DFT results

With DFT-PBEsol, we obtain for ScAl$_3$O$_6$ (Cm, monoclinic) (+3.6% biaxial strain in (100), no Poisson relaxation) a hole effective mass m$_h$* harmonically averaged over directions of 3.222 mₑ, a strain energy per atom of 33.17 meV per atom and an average in-plane stress (tensile positive) of 13.54 GPa.